{"compound": "3R β-CuCNS", "space_group": "R3m", "system": "Ge substituting for Cu, 1 in 16", "method": "DFT-PBEsol", "substitution energy E_sub [eV]": 2.64}
{"compound": "Ge2S3Sn4Te3", "space_group": "Pm", "system": "substitutional As impurity at the Te site (next to 6 Sn), 1 in every 6 substituted", "method": "r2SCAN+SOC", "substitution energy E_sub [eV]": 0.40}
{"compound": "ordered Cd0.75Hg0.25S", "space_group": "P-4m2", "system": "substitutional Sb impurity at the S site (next to 4 Cd), 1 in every 16 substituted", "method": "r2SCAN+D3(BJ)", "substitution energy E_sub [eV]": 2.85}
{"compound": "chalcopyrite AISe", "system": "substitutional As impurity at the In site, 1 in every 8 substituted", "method": "MACE-MPA-0 (machine-learned potential)", "substitution energy E_sub [eV]": 1.83}
{"compound": "B5N4P", "space_group": "Imm2", "system": "O substituting for N (site 2 of 2), 1 in 20", "method": "MACE-MPA-0 (machine-learned potential)", "substitution energy E_sub [eV]": -1.10}
{"compound": "Sr3Ga2As4", "space_group": "C2/m", "system": "Cd substituting for Ga, 1 in 6", "method": "SevenNet-0 (machine-learned potential)", "substitution energy E_sub [eV]": 0.26}
{"compound": "GaO8Pt3", "space_group": "R-3m", "system": "substitutional Hg impurity at the Ga site, 1 in every 4 substituted", "method": "PET-OMat-S (machine-learned potential)", "remark": "doubtful: it includes the strain energy of another functional's geometry", "substitution energy E_sub [eV]": 5.05}
{"compound": "Y2IrSi", "space_group": "C2", "system": "Au substituting for Ir, 1 in 7", "method": "PET-OMAD-S (machine-learned potential)", "substitution energy E_sub [eV]": -0.03}
{"compound": "Ge3N4", "space_group": "P31c", "system": "Mn substituting for Ge (site 2 of 2), 1 in 12", "method": "r2SCAN+rVV10", "remark": "doubtful: it includes the strain energy of another functional's geometry", "substitution energy E_sub [eV]": 1.00}
{"compound": "ordered Ba0.5Sr0.5", "space_group": "P63/mmc", "system": "substitutional La impurity at the Ba site, 1 in every 18 substituted", "method": "DFT-HSE06", "substitution energy E_sub [eV]": 0.61}
{"compound": "In2Pt", "space_group": "Fm-3m", "system": "substitutional Na impurity at the Pt site, 1 in every 8 substituted", "method": "r2SCAN+rVV10", "substitution energy E_sub [eV]": 2.91}
{"compound": "Pd5Al3", "space_group": "Pbam", "system": "Sn substituting for Pd (next to 6 Al and 7 Pd), 1 in 20", "method": "rev-vdW-DF2", "remark": "doubtful: it includes the strain energy of another functional's geometry", "substitution energy E_sub [eV]": 2.16}